With PBEsol, we obtain for the (111) surface of Ti3In (space group Pm-3m) (11.9 Å film) a workfunction of 4.39 eV.
With r2SCAN+SOC, we obtain for ScTi3In3 (0001) (space group P6_3/m) (4.7 Å film) a workfunction of 4.19 eV.
Calculations on La2NiAu2 (010) (space group C2/m) (6.0 Å film) with AM05 yield a workfunction of 2.57 eV.
With PBEsol, we obtain for Ba8Au2P (001) (space group C2/m) (14.8 Å film) a workfunction of 2.46 eV.
With HSE06, we obtain for a (010) film of Y2NiGe (about 8 Å thick (on the ordered crystal's own axes), with Pd for the outermost Ni) a workfunction of 3.34 eV.
Calculations on a (001)-oriented slab of TaNb11 (about 15 Å thick) with vdW-DF3-opt1 yield a workfunction of 3.82 eV.
With BEEF-vdW, we obtain for a (110) film of NbNi2Sn (about 11 Å thick, with Al for the outermost Sn) a workfunction of 4.60 eV.
Calculations on MgRh2Al (110) (space group P4/mmm) (6.4 Å film) with r2SCAN yield a workfunction of 4.46 eV.
With MVS, we obtain for PdAg8 (100) (space group I4/mmm) (8.6 Å film) a workfunction of 3.99 eV.
Calculations on Hf3Pd5 (110) (space group P4/mmm) (12.0 Å film) with WC yield a workfunction of 3.97 eV.
Calculations on a (11-20)-oriented slab of CoPt2Ni2Si4 (about 8 Å thick, with Ir for the outermost Co) with r2SCAN yield a workfunction of 5.02 eV.
With PBEsol, we obtain for a (11-20)-oriented slab of ruthenium monoboride (about 7 Å thick, with Os for the outermost Ru) a workfunction of 4.98 eV.